{"compound": "Sc2TeSe3", "space_group": "Cm", "method": "r2SCAN", "cell volume per atom [Å³ per atom]": 23.2}
{"compound": "CoMnS2", "space_group": "P-4m2", "method": "r2SCAN+rVV10", "formation energy per atom [eV per atom]": -0.51}
{"compound": "CuRbTe", "space_group": "P-6m2", "system": "using the KCuTe cell parameters", "method": "GW (G0W0@PBEsol)", "theoretical minimum direct energy gap [eV]": 1.633}
{"compound": "W2HgZn3O8", "space_group": "P1", "system": "under uniaxial strain of +1.2% in the [001] direction", "method": "r2SCAN", "wavenumber of the lowest-lying optical phonon at the Brillouin zone centre (negative if imaginary) [cm⁻¹]": 29.55, "direction-averaged optical dielectric constant": 6.149, "isotropically averaged refractive index n(λ → ∞)": 2.480}
{"compound": "Sn3S2Te4", "space_group": "P3m1", "method": "rVV10", "cell volume per atom [Å³ per atom]": 29.1}
{"compound": "AgPdPtSi", "space_group": "P4mm", "method": "r2SCAN", "resistivity–mean free path product in the basal plane [10⁻¹⁶ Ω m²]": 11.72, "out-of-plane (c-axis) ρλ product [10⁻¹⁶ Ω m²]": 14.62}
{"compound": "cubic perovskite MoBaO3", "system": "under uniaxial strain of -3% in the [111] direction", "method": "PET-OMAD-S (machine-learned potential)", "remark": "without LO-TO splitting", "ω_max(Γ) [cm⁻¹]": 562}
{"compound": "Zn5Se3STe", "space_group": "Cm", "system": "+2% biaxial strain parallel to (001)", "method": "r2SCAN", "cell volume per atom [Å³ per atom]": 23.5}
{"compound": "Zn3CdBe3Te7", "space_group": "R3m", "method": "PET-OMAD-S (machine-learned potential)", "lattice thermal conductivity (κ_xx + κ_yy + κ_zz)/3 at 300 K [W/(m K)]": 7.448, "lattice contribution to the thermal conductivity normal to the c axis at 300 K [W/(m K)]": 8.701, "κ_L,c(300 K) [W/(m K)]": 4.941, "orientation-averaged phonon thermal conductivity at 300 K for isotopically pure material [W/(m K)]": 7.867}
{"compound": "NiNb2", "space_group": "P63/mmc", "method": "LDA", "cell volume per atom [Å³ per atom]": 14.8}
{"compound": "Cu2MgS2", "space_group": "R-3m", "method": "TASK", "theoretical minimum direct energy gap [eV]": 2.020}
{"compound": "AlBN2", "space_group": "Pmc21", "system": "under 2 GPa", "method": "M05", "theoretical band gap [eV]": 6.53}
{"compound": "ReIr5", "space_group": "Cmmm", "system": "+1.5% biaxial strain in the (001) plane", "method": "LDA", "electronic DOS in a window of about ±0.2 eV centered on the Fermi energy [states/eV per atom]": 0.798, "strain energy [meV/atom]": 12.26, "average in-plane normal stress (+ tensile, − compressive) [GPa]": 9.218}
{"compound": "SbAsS2F2", "space_group": "Pmn21", "method": "optB88-vdW", "electron band mass [mₑ]": 0.51}
{"compound": "Sc3Pt2Al", "space_group": "Immm", "system": "-3% biaxial strain in the (001) plane", "method": "vdW-DF3-opt1", "electronic DOS in a window of about ±0.2 eV centered on the Fermi energy [states/eV per atom]": 0.624, "strain energy [meV/atom]": 20.54, "average in-plane normal stress (+ tensile, − compressive) [GPa]": -6.011}
{"compound": "YSO", "space_group": "Cmce", "method": "HSE06", "theoretical minimum direct energy gap [eV]": 3.109, "hole eff. mass (directional harmonic avg.) [mₑ]": 0.565, "Voigt–Reuss–Hill shear modulus [GPa]": 53.95, "isotropic Young's modulus in the Voigt–Reuss–Hill (VRH) scheme [GPa]": 138.9, "isotropic Poisson ratio (VRH)": 0.287, "longitudinal wave velocity of the polycrystalline aggregate [km/s]": 6.267}